Computed values

formula & system & method & remark & ZPE(TS) − ZPE(initial state), H isotope [eV] & ΔE$_{ZPE}$‡ (forward, D) [eV] & zero-point correction to the reverse barrier with hydrogen [eV] & zero-point vibrational energy correction to the reverse activation barrier, deuterium isotope [eV] & reaction ZPE change, products minus reactants, with ¹H [eV] & zero-point energy correction to the reaction energy, with deuterium [eV] \\
\hline
threefold-coordinated Si atom bonded to one Ge, one O and one Si near the interface of SiO$_{2}$ with Si$_{0.5}$Ge$_{0.5}$(001) pseudomorphically strained to Si & 0.7 Å into the Si0.5Ge0.5 from interface 2, total charge 0, reaction: Si-H → bare Si + H on a nearby anion & r²SCAN & one path at one site in one model; only H's modes are counted; the same calculation in HSE06 missed its lab check & -0.079 & -0.056 & -0.166 & -0.117 & 0.086 & 0.061 \\